Task: estimate the r²SCAN result for cubic Mn$_{7}$Ni$_{8}$Be [Pm$\bar{3}$m, cubic].
Answer: calculated energy gap 0.00 eV